First-principles data

Formula	System	Method	Remark	Result
bilayer WSe2 (0° twist, halfway between AbA BcB and AbA CaC)	sites lettered from the bottom, anions in capitals	HSE06-D3(BJ) on r²SCAN+rVV10 geometries	not checked against measurements; sensitive to the layer spacing, which this method didn't relax	ΔE relative to AbA BcB stacking 30.18 meV per unit cell
bilayer MoS2 (0° twist, halfway between AbA BcB and AbA CaC)	sites lettered from the bottom, anions in capitals	DFT (LDA)	not checked against measurements	ΔE relative to AbA BcB stacking 19.56 meV per unit cell; spacing of the atomic planes bounding the van der Waals gap 3.041 angstrom
a bilayer of H-WSTe (S-W-Te from the bottom) on MoSe2 midway between AbA BcB and AbA CaC stacking	sites lettered from the bottom, anions in capitals, strained to a common lattice	DFT (LDA)	not checked against measurements	ΔE relative to AbA BcB stacking 25.66 meV per unit cell; spacing of the atomic planes bounding the van der Waals gap 3.068 angstrom; ΔV (top vacuum − bottom vacuum) 1338.6 mV
bilayer of MoSSe (Se-Mo-S from the bottom) on MoSSe (S-Mo-Se from the bottom) in AbA AbA stacking	sites lettered from the bottom, anions in capitals	r²SCAN+rVV10	not checked against measurements	ΔE relative to AbA BcB stacking 64.33 meV per unit cell; spacing of the atomic planes bounding the van der Waals gap 3.877 angstrom
a parallel bilayer of MoSe2 in AbA AbA stacking	at -1% biaxial strain, sites lettered from the bottom, anions in capitals	DFT (LDA)	not checked against measurements	ΔE relative to AbA BcB stacking 70.61 meV per unit cell; spacing of the atomic planes bounding the van der Waals gap 3.810 angstrom
a bilayer of WSSe (Se-W-S from the bottom) on MoSSe (Se-Mo-S from the bottom) with its upper layer shifted 7/12 of the cell's long diagonal from AbA AbA stacking	sites lettered from the bottom, anions in capitals, strained to a common lattice, AbA BcB is at 1/3	r²SCAN+rVV10	not checked against measurements	ΔE relative to AbA BcB stacking 2.88 meV per unit cell; spacing of the atomic planes bounding the van der Waals gap 3.236 angstrom; ΔV (top vacuum − bottom vacuum) -1313.3 mV
bilayer of WSSe (S-W-Se from the bottom) in AbA CaC stacking	sites lettered from the bottom, anions in capitals	DFT (LDA)	not checked against measurements	ΔE relative to AbA BcB stacking 9.53 meV per unit cell; spacing of the atomic planes bounding the van der Waals gap 3.041 angstrom; ΔV (top vacuum − bottom vacuum) 1372.6 mV; rigid-layer shear (C) mode frequency 16.3 cm-1; interlayer breathing mode frequency in the rigid-layer approximation 27.0 cm-1
bilayer WS2 (0° twist, halfway between AbA BcB and AbA CaC)	sites lettered from the bottom, anions in capitals	r²SCAN+rVV10	not checked against measurements	ΔE relative to AbA BcB stacking 13.79 meV per unit cell; spacing of the atomic planes bounding the van der Waals gap 3.241 angstrom